Simulation summary

Ta5Mo2 (0 0 1) (C2/m, monoclinic), 21.5 Å film
functional: r2SCAN
mean distance to the nearest neighbour: 2.718 Å
distance between the film's outermost nuclei: 20.26 Å
shortest distance between two atoms: 2.581 Å

Ti8C3N2 (1 1 0) (C2/m, monoclinic), 15.4 Å film
functional: r2SCAN
mean distance to the nearest neighbour: 2.060 Å
distance between the film's outermost nuclei: 13.91 Å
shortest distance between two atoms: 1.960 Å

inverse trirutile WV2O6 (0 0 1), 12.9 Å film
functional: PBEsol
mean distance to the nearest neighbour: 1.883 Å
distance between the film's outermost nuclei: 11.31 Å
shortest distance between two atoms: 1.815 Å

NaMg2AlS4 (1 0 0) (I-42m, tetragonal), 9.0 Å film
functional: HSE06
mean distance to the nearest neighbour: 2.348 Å
distance between the film's outermost nuclei: 8.694 Å
shortest distance between two atoms: 2.197 Å